DFT results

At the SCAN+rVV10 level, a (0 1 0)-oriented ordered Mg0.5Cd0.5S surface (Pmmn) (15.9-Å-thick slab) shows an ionization potential of 5.55 eV.